CuNb$_{2}$O$_{6}$ (space group I222, orthorhombic)
functional: r2SCAN
crystallographic density D$_{x}$: 5.37 g/cm³
E$_{hull}$ (compound itself excluded from the hull): 26 meV per atom
atomisation energy per atom: 6.15 eV per atom
experimental value: CuNb2O6 (phase not stated): density = 5.6 g/cm³

TiRu$_{3}$O$_{8}$ (space group Immm, orthorhombic)
functional: r2SCAN
crystallographic density D$_{x}$: 6.28 g/cm³
E$_{hull}$ (compound itself excluded from the hull): 43 meV per atom
atomisation energy per atom: 5.54 eV per atom
total density of states (TDOS) at E$_{F}$: 0.21 per eV per atom

Li$_{6}$Al$_{2}$Si (space group P$\bar{3}$m1, trigonal)
functional: PBEsol
crystallographic density D$_{x}$: 1.50 g/cm³
E$_{hull}$ (compound itself excluded from the hull): 11 meV per atom
total density of states (TDOS) at E$_{F}$: 0.22 per eV per atom

MnFeAl$_{2}$ (space group Fm$\bar{3}$m, cubic), nonmagnetic calculation
functional: r2SCAN
crystallographic density D$_{x}$: 5.81 g/cm³
atomisation energy per atom: 3.70 eV per atom
total density of states (TDOS) at E$_{F}$: 1.688 per eV per atom

KGaTe$_{2}$ (space group Cc, monoclinic)
functional: r²SCAN+rVV10
crystallographic density D$_{x}$: 4.33 g/cm³
atomisation energy per atom: 3.07 eV per atom

Tb$_{4}$YN$_{3}$ (space group R$\bar{3}$m, rhombohedral)
functional: r2SCAN
crystallographic density D$_{x}$: 8.13 g/cm³
E$_{hull}$ (compound itself excluded from the hull): 40 meV per atom
total density of states (TDOS) at E$_{F}$: 0.42 per eV per atom

GeSi$_{2}$O$_{6}$ (space group P2$_{1}$2$_{1}$2$_{1}$, orthorhombic)
functional: r2SCAN
crystallographic density D$_{x}$: 2.88 g/cm³
E$_{hull}$ (compound itself excluded from the hull): 32 meV per atom
atomisation energy per atom: 5.95 eV per atom

cinnabar (HgS) (space group P3$_{1}$21, trigonal)
functional: r²SCAN+rVV10
crystallographic density D$_{x}$: 8.11 g/cm³
E$_{hull}$ (compound itself excluded from the hull): -158 meV per atom
atomisation energy per atom: 2.15 eV per atom
experimental value: density = 8.176 g/cm³ (cinnabar, synthetic); HgS (phase not stated): cohesive energy = 2.04 eV per atom (298 K)